DFT results

The initial uptake of bis(ethylcyclopentadienyl)ruthenium after the inhibitor 1,3-dimethylimidazol-2-ylidene (100 Pa; a full layer wherever it stays) on uncovered Cu(111) compared with a SiOCH surrogate, methylated amorphous SiO2 carrying 2.8 Si-bound CH3 and 1.4 OH per nm² (under 10 Pa of precursor) was studied in transition-state theory on r²SCAN+rVV10 (no better than guessing on published processes) (remark: this method missed its lab check on sticking probabilities; first steps on ideal surfaces, not a film's selectivity; one patch of a glass that a learned potential made; the slab may have a lower form; this approach missed its lab check on selectivity; uptake on Cu(111) is rough; uptake on SiOCH may be too high), where its base-10 logarithm of the uptake rate on Cu(111) relative to SiOCH at 250 °C equals -1.4 and its base-10 logarithm of the uptake rate on Cu(111) relative to SiOCH at 350 °C equals -1.8.